Simulation summary

crystal  space group  case  observed  theory  remark  result
cadmium pyrophosphate  C2/m, #12  -  -  PBEsol  -  electron effective mass 0.39 m₀
defect chalcopyrite cadmium gallium selenide  -  biaxial ε∥ = +1.5%, (001) plane  unstrained CdGa2Se4 (defect chalcopyrite, I-4): band gap 2.43 eV (298 K)  LDA  -  theoretical band gap 1.24 eV
AlW₇  P2/m, #10  -  -  PET-MAD-S 1.6 (machine-learned potential)  -  E_f 0.01 eV/atom
MgGe₂O₅  Cmcm, #63  -  -  SevenNet-0 (machine-learned potential)  without LO-TO splitting  maximum zone-center phonon frequency (no LO-TO splitting) 822 cm^-1
Ta4NbN5  P-6m2  -  -  PET-OMat-S (machine-learned potential)  -  V/N 11.0 Å³/atom
titanium mononitride  -  biaxial ε∥ = +3%, (110) plane  -  r²SCAN  -  density of states within about 0.2 eV of the Fermi energy 0.435 states/eV per atom; average Fermi velocity 6.846 10⁵ m/s; strain energy per atom 30.29 meV per atom; mean in-plane stress σ∥ (positive = tensile) 16.48 GPa
GaB₂N₂Sb  Cm, #8  -  -  rVV10  -  shortest bond length from Ga to its first coordination sphere 1.987 Å; largest Ga–ligand distance in the first coordination shell 1.987 Å
CdMgAuSn  F-43m, #216  -  -  revPBE  -  V/N 22.5 Å³/atom
FeCo₅  Cm, #8  [001]–[010] shear strain: +1.8%  -  MACE-MPA-0 (machine-learned potential)  -  strain energy per atom 0.681 meV per atom; shearing stress 1.097 GPa
Ba₂TiSnO₆  P4/mmm, #123  uniaxial [001] strain of +2.4%  -  LDA+U  -  strain energy per atom 5.873 meV per atom; applied uniaxial stress (σ > 0 for tension) 5.898 GPa
InHgAsS₃  Cc, #9  -  -  r2SCAN+rVV10  -  theoretical band gap 1.00 eV
Hf₂Si₃C₃Sn₂  R3m, #160  -  -  PBEsol  -  density of states within about 0.2 eV of the Fermi energy 0.320 states/eV per atom
CdCu  Amm2, #38  -  -  PBEsol  doubtful  mean nearest-neighbor separation 2.665 Å; lattice parameter a 2.813 Å; b lattice parameter 2.850 Å; mean distance between the cadmium site and the 10 closest atoms 2.763 Å
WMo₇N₈  P2/m, #10  -  -  SevenNet-0 (machine-learned potential)  -  incompressibility 338 GPa
Sc2PbSnO6  P4/mmm  -  -  PBEsol  doubtful  density of states within about 0.2 eV of the Fermi energy 0.685 states/eV per atom
Ce₂SnPbO₆  R3, #146  -  -  PBEsol  -  E_f -2.41 eV/atom